Calculated properties

crystal, space group, method, result
RhCaAsF, P4/nmm, r²SCAN, Rh 4d PDOS per atom integrated over occupied states 8.2; centroid of the occupied Rh 4d PDOS (EF = 0) -3.57 eV; As 4s PDOS per atom integrated over occupied states 1.7; centroid of the occupied As 4s PDOS (EF = 0) -12.33 eV; As 4p PDOS per atom integrated over occupied states 3.8; centroid of the occupied As 4p PDOS (EF = 0) -4.44 eV
Bi₂SmO₄Br, P4/mmm, r²SCAN, O 2p PDOS per atom integrated over occupied states 5.0; band center ε_2p − E_VBM of occupied O states -2.26 eV; Br 4p PDOS per atom integrated over occupied states 5.6; band center ε_4p − E_VBM of occupied Br states -1.61 eV
Al₃Au₉Sr, C2/m, r²SCAN, Au 5d PDOS per atom integrated over occupied states 9.7; centroid of the occupied Au 5d PDOS (EF = 0) -4.89 eV; Al 3p PDOS per atom integrated over occupied states 2.6; centroid of the occupied Al 3p PDOS (EF = 0) -4.30 eV
Sn₃Rh₄CaSr₂, P4̄m2, r²SCAN, Rh 4d PDOS per atom integrated over occupied states 8.7; centroid of the occupied Rh 4d PDOS (EF = 0) -2.16 eV; Sn 5s PDOS per atom integrated over occupied states 1.5; centroid of the occupied Sn 5s PDOS (EF = 0) -7.83 eV; Sn 5p PDOS per atom integrated over occupied states 3.0; centroid of the occupied Sn 5p PDOS (EF = 0) -2.88 eV
C6H5IO, P21/c, r2SCAN+rVV10, C 2p PDOS per atom integrated over occupied states 2.9; band center ε_2p − E_VBM of occupied C states -5.04 eV; H 1s PDOS per atom integrated over occupied states 0.7; band center ε_1s − E_VBM of occupied H states -6.28 eV; O 2p PDOS per atom integrated over occupied states 4.8; band center ε_2p − E_VBM of occupied O states -2.20 eV
ScRh6Ir, P4/mmm, r²SCAN, Sc 3d PDOS per atom integrated over occupied states 1.8; centroid of the occupied Sc 3d PDOS (EF = 0) -2.65 eV; Rh 4d PDOS per atom integrated over occupied states 8.2; centroid of the occupied Rh 4d PDOS (EF = 0) -2.92 eV; Ir 5d PDOS per atom integrated over occupied states 7.8; centroid of the occupied Ir 5d PDOS (EF = 0) -3.67 eV
BiIBr₄, C2/c, r2SCAN+rVV10, Bi 6s PDOS per atom integrated over occupied states 2.0; band center ε_6s − E_VBM of occupied Bi states -9.98 eV; Bi 6p PDOS per atom integrated over occupied states 2.0; I 5p PDOS per atom integrated over occupied states 4.9; band center ε_5p − E_VBM of occupied I states -1.67 eV; Br 4p PDOS per atom integrated over occupied states 5.3
Fe₂Mo₄Si₅, Ibam, r²SCAN, Mo 4d PDOS per atom integrated over occupied states 5.5; centroid of the occupied Mo 4d PDOS (EF = 0) -2.93 eV; Fe 3d PDOS per atom integrated over occupied states 6.9; centroid of the occupied Fe 3d PDOS (EF = 0) -2.95 eV; Si 3p PDOS per atom integrated over occupied states 2.8; centroid of the occupied Si 3p PDOS (EF = 0) -4.60 eV
Mg₅Pr₄Ge₆, Cmc2₁, r²SCAN, Pr 5d PDOS per atom integrated over occupied states 2.2; centroid of the occupied Pr 5d PDOS (EF = 0) -2.31 eV; Ge 4s PDOS per atom integrated over occupied states 1.5; centroid of the occupied Ge 4s PDOS (EF = 0) -8.45 eV; Ge 4p PDOS per atom integrated over occupied states 3.6; centroid of the occupied Ge 4p PDOS (EF = 0) -2.18 eV
BiGaIn₂, P2₁/m, r2SCAN+rVV10, Ga 4p PDOS per atom integrated over occupied states 2.0; Bi 6s PDOS per atom integrated over occupied states 1.8; centroid of the occupied Bi 6s PDOS (EF = 0) -10.67 eV; Bi 6p PDOS per atom integrated over occupied states 3.0; centroid of the occupied Bi 6p PDOS (EF = 0) -2.72 eV
Sn₃Pu, Pm3̄m, r²SCAN, Pu 6d PDOS per atom integrated over occupied states 2.6; centroid of the occupied Pu 6d PDOS (EF = 0) -3.67 eV; Pu 5f PDOS per atom integrated over occupied states 5.6; centroid of the occupied Pu 5f PDOS (EF = 0) -0.83 eV; Sn 5s PDOS per atom integrated over occupied states 1.4; centroid of the occupied Sn 5s PDOS (EF = 0) -7.14 eV
PaYCa₂Sb₄, P2/m, r2SCAN+rVV10, Y 4d PDOS per atom integrated over occupied states 1.9; Pa 6d PDOS per atom integrated over occupied states 3.0; Pa 5f PDOS per atom integrated over occupied states 1.6; band center ε_5f − E_VBM of occupied Pa states -0.91 eV; Sb 5s PDOS per atom integrated over occupied states 1.6; band center ε_5s − E_VBM of occupied Sb states -8.57 eV
TlBr₅, Cm, r2SCAN+rVV10, Tl 6s PDOS per atom integrated over occupied states 2.0; band center ε_6s − E_VBM of occupied Tl states -3.79 eV; Tl 6p PDOS per atom integrated over occupied states 0.8; Br 4p PDOS per atom integrated over occupied states 5.1; band center ε_4p − E_VBM of occupied Br states -2.29 eV
K₂ScCO₇P, P2₁/m, r²SCAN, P 3p PDOS per atom integrated over occupied states 1.0; band center ε_3p − E_VBM of occupied P states -5.10 eV; O 2p PDOS per atom integrated over occupied states 5.0; band center ε_2p − E_VBM of occupied O states -2.71 eV
AlZn₂Pd₄La, R3̄m, r²SCAN, La 5d PDOS per atom integrated over occupied states 2.1; centroid of the occupied La 5d PDOS (EF = 0) -2.11 eV; La 4f PDOS per atom integrated over occupied states 0.2; centroid of the occupied La 4f PDOS (EF = 0) -1.93 eV; Pd 4d PDOS per atom integrated over occupied states 9.4; centroid of the occupied Pd 4d PDOS (EF = 0) -3.44 eV
MgC2S2O6F6, R-3, r2SCAN+rVV10, F 2p PDOS per atom integrated over occupied states 5.3; band center ε_2p − E_VBM of occupied F states -4.65 eV
ordered Mg₀.₅Cd₀.₅Ag, Fm3̄m, r²SCAN, Ag 4d PDOS per atom integrated over occupied states 9.9; centroid of the occupied Ag 4d PDOS (EF = 0) -5.26 eV; Cd 4d PDOS per atom integrated over occupied states 10; centroid of the occupied Cd 4d PDOS (EF = 0) -9.33 eV
AuZn2Ga8, C2/m, r²SCAN, Ga 4p PDOS per atom integrated over occupied states 2.1; centroid of the occupied Ga 4p PDOS (EF = 0) -3.95 eV
EuZr(BO3)2, R-3, r²SCAN, B 2p PDOS per atom integrated over occupied states 1.0; band center ε_2p − E_VBM of occupied B states -8.65 eV; O 2p PDOS per atom integrated over occupied states 4.9; band center ε_2p − E_VBM of occupied O states -6.95 eV
MnMoV₄, P4/mmm, r²SCAN, V 3d PDOS per atom integrated over occupied states 3.9; centroid of the occupied V 3d PDOS (EF = 0) -1.49 eV; Mo 4d PDOS per atom integrated over occupied states 5.5; centroid of the occupied Mo 4d PDOS (EF = 0) -2.20 eV; Mn 3d PDOS per atom integrated over occupied states 5.9; centroid of the occupied Mn 3d PDOS (EF = 0) -2.09 eV
Eu₃AsSe₂, Immm, r2SCAN+rVV10, Eu 5d PDOS per atom integrated over occupied states 1.5; Eu 4f PDOS per atom integrated over occupied states 6.7; centroid of the occupied Eu 4f PDOS (EF = 0) -0.28 eV; As 4s PDOS per atom integrated over occupied states 1.4; centroid of the occupied As 4s PDOS (EF = 0) -9.56 eV; As 4p PDOS per atom integrated over occupied states 3.8
Na6(SO4)2IF, Fm-3m, r²SCAN, F 2p PDOS per atom integrated over occupied states 5.8; band center ε_2p − E_VBM of occupied F states -2.63 eV
PdTl₃Li₃O₈, R3̄m, r²SCAN, Tl 6s PDOS per atom integrated over occupied states 0.8; band center ε_6s − E_VBM of occupied Tl states -5.34 eV; Tl 6p PDOS per atom integrated over occupied states 0.7; band center ε_6p − E_VBM of occupied Tl states -3.28 eV; Pd 4d PDOS per atom integrated over occupied states 7.9; band center ε_4d − E_VBM of occupied Pd states -3.54 eV
C₁₆H₂₈MnN₁₀O₁₀, P1̄, r2SCAN+rVV10, Mn 3d PDOS per atom integrated over occupied states 5.2; band center ε_3d − E_VBM of occupied Mn states -1.71 eV; C 2p PDOS per atom integrated over occupied states 2.5; band center ε_2p − E_VBM of occupied C states -6.73 eV; O 2p PDOS per atom integrated over occupied states 4.9; band center ε_2p − E_VBM of occupied O states -5.48 eV
Ba4UTi3O12, I4/mmm, r2SCAN+U, Ba 5p PDOS per atom integrated over occupied states 5.9; band center ε_5p − E_VBM of occupied Ba states -12.99 eV; U 6d PDOS per atom integrated over occupied states 1.6; band center ε_6d − E_VBM of occupied U states -5.88 eV; U 5f PDOS per atom integrated over occupied states 2.6; band center ε_5f − E_VBM of occupied U states -3.56 eV
SnPt₄Ba₂As₃, P4̄m2, r²SCAN, Sn 5p PDOS per atom integrated over occupied states 2.8; centroid of the occupied Sn 5p PDOS (EF = 0) -3.41 eV; As 4s PDOS per atom integrated over occupied states 1.8; centroid of the occupied As 4s PDOS (EF = 0) -11.46 eV; As 4p PDOS per atom integrated over occupied states 3.7; centroid of the occupied As 4p PDOS (EF = 0) -4.00 eV
Al₆Cu₆La, Immm, r²SCAN, Al 3p PDOS per atom integrated over occupied states 2.4; centroid of the occupied Al 3p PDOS (EF = 0) -3.76 eV
InPt₅Ba₁₂, C2/m, r2SCAN+rVV10, Ba 5p PDOS per atom integrated over occupied states 6.0; centroid of the occupied Ba 5p PDOS (EF = 0) -14.21 eV; Pt 5d PDOS per atom integrated over occupied states 9.5; centroid of the occupied Pt 5d PDOS (EF = 0) -2.99 eV; In 5s PDOS per atom integrated over occupied states 1.7; centroid of the occupied In 5s PDOS (EF = 0) -5.11 eV
Pb₃CaCs₄F₁₂, Im3̄m, r²SCAN, Cs 5p PDOS per atom integrated over occupied states 5.9; band center ε_5p − E_VBM of occupied Cs states -7.61 eV; Pb 6s PDOS per atom integrated over occupied states 1.9; band center ε_6s − E_VBM of occupied Pb states -5.36 eV; Pb 6p PDOS per atom integrated over occupied states 0.7; band center ε_6p − E_VBM of occupied Pb states -4.53 eV
Cu₃Ni, Fm3̄m, r²SCAN, Ni 3d PDOS per atom integrated over occupied states 9.0; centroid of the occupied Ni 3d PDOS (EF = 0) -1.43 eV; Cu 3d PDOS per atom integrated over occupied states 9.8; centroid of the occupied Cu 3d PDOS (EF = 0) -2.97 eV
Eu₃SiO₆, Cmc2₁, r²SCAN, Eu 5d PDOS per atom integrated over occupied states 1.1; centroid of the occupied Eu 5d PDOS (EF = 0) -4.18 eV; Eu 4f PDOS per atom integrated over occupied states 6.4; centroid of the occupied Eu 4f PDOS (EF = 0) -0.92 eV; Si 3p PDOS per atom integrated over occupied states 0.9; centroid of the occupied Si 3p PDOS (EF = 0) -6.00 eV
Y4RuSe2, Cmcm, r2SCAN+rVV10, Y 4d PDOS per atom integrated over occupied states 2.0; centroid of the occupied Y 4d PDOS (EF = 0) -2.28 eV; Ru 4d PDOS per atom integrated over occupied states 7.5; centroid of the occupied Ru 4d PDOS (EF = 0) -1.69 eV; Se 4p PDOS per atom integrated over occupied states 4.6; centroid of the occupied Se 4p PDOS (EF = 0) -4.67 eV